DFT results

Formula, System, Theory, Remark, Result
bare TiN(100), "reaction [C7H8N]* + Ru(tmm)(CO)3 → [C7H8N]Ru(tmm)(CO)2* + CO (Ru(tmm)(CO)3 = tricarbonyl(trimethylenemethane)ruthenium) at a full inhibitor layer of p-toluidine (bound by toluidine → C7H8N* + ½ H2; 5.6 per nm²), less one molecule per cell,, 1.78 nm² cell", optB88-vdW//r2SCAN+rVV10, "not checked against measurements; from a constrained structure, not a true saddle", transition-state energy (relative to the separated reactants) 8.70 eV
clean W(110) surface, "reaction Hf(NMe2)4 → C8H23HfN4* + H* (by C-H scission; Hf(NMe2)4 = tetrakis(dimethylamido)hafnium) at a full inhibitor layer of phenol (bound by phenol → C6H5O* + ½ H2; 2.7 per nm²), less one molecule per cell,, A = 1.48 nm² per cell", rev-vdW-DF2//r2SCAN+rVV10, not checked against measurements; an unconfirmed saddle; its electronic state is in doubt, "transition-state energy (relative to the separated reactants) -0.23 eV; activation barrier (from the adsorbed state) 0.65 eV; shift of the transition-state energy by the inhibitor (inhibited less uninhibited surface, each at its best site) 2.81 eV"
amorphous SiO2 with 4.1 OH per nm², "reaction O-H* + Mo(MeCp)(CO)2(NO) → O-Mo(CO)2(NO)* + MeCpH (Mo(MeCp)(CO)2(NO) = dicarbonyl(methylcyclopentadienyl)(nitrosyl)molybdenum) at a full inhibitor layer of (dimethylamino)trimethylsilane (bound by SiMe3(NMe2) + H* → SiC3H9* + C2H7N; 2.8 per nm²), less one molecule per cell,, 1.45 nm² cell", rev-vdW-DF2//r2SCAN+rVV10, "not checked against measurements; from a constrained structure, not a true saddle; one patch of a glass that a learned potential made; the slab has a lower form", "transition-state energy (relative to the separated reactants) 0.71 eV; activation barrier (from the adsorbed state) 1.37 eV; shift of the transition-state energy by the inhibitor (inhibited less uninhibited surface, each at its best site) -0.07 eV"
clean Cu(111) surface, "reaction Ru(EtCp)2 → C14H17Ru* + H* (by C-H scission; Ru(EtCp)2 = bis(ethylcyclopentadienyl)ruthenium) at a full inhibitor layer of octylphosphonic acid (bound by OctPO3H2 → PC8H18O3* + ½ H2; 5.4 per nm²), A = 1.48 nm² per cell", r2SCAN+rVV10, "not checked against measurements; a surface atom is drawn up, over an unknown barrier; from a constrained structure, not a true saddle; the inhibitors move aside, over an unknown barrier", "transition-state energy (relative to the separated reactants) 6.40 eV; activation barrier (from the adsorbed state) 6.89 eV; shift of the transition-state energy by the inhibitor (inhibited less uninhibited surface, each at its best site) 6.44 eV"